With PET-OMat-S (machine-learned potential), we obtain for ordered Nb2Se1.5S1.5 in Pm a formation energy from the elements of -0.94 eV atom⁻¹.
Calculations on a neutral arsenic monovacancy in ordered InAs0.25Sb0.75 in I-42m (32-atom cell, chemical potentials of the pure elements) with LDA (remark: doubtful: it includes the strain energy of another functional's geometry) yield a formation energy E_f of 2.56 eV.
Calculations on the (110) facet of LaK2O6At in Fm-3m (slab thickness = 6.1 Å) with r²SCAN yield a computed min. direct gap of 1.457 eV.
With PET-OMat-S (machine-learned potential), we obtain for a palladium-for-platinum substitution in PtBa3As4 in C2/m (on 1 of 5 sublattice sites) a substitutional energy of 0.18 eV.
Calculations on Cu2MnRb2Te4 in C2/m with HSE06 yield a computed band gap E_g of 0.00 eV.
With PBEsol, we obtain for a scandium-for-hafnium substitution in Co4VHf in F-43m (on 1 of 4 sublattice sites) (remark: doubtful) a total spin magnetic moment of the cell of 5.013 Bohr magnetons.
Calculations on a neutral platinum-on-ruthenium antisite in Pt2RuTa in P4/mmm (cell size N_atoms = 32) with r²SCAN yield an average outward displacement of the defect's nearest neighbors of 0.026 Å and a displacement d_max of the most displaced host atom of 0.049 Å.
Calculations on a neutral silicon monovacancy (site 2 of 2) in BeMgSi2As4 in I-4 (cell size N_atoms = 64) with optB88-vdW yield a total spin magnetic moment of the cell of 0.001 Bohr magnetons and a maximum spin magnetic moment on a single atom of 0.000 Bohr magnetons.